According to r2SCAN, the Σ11 (332)[1-10] symmetric tilt grain boundary in bcc Ta has a shortest Ta-Ta distance of 2.62 Å.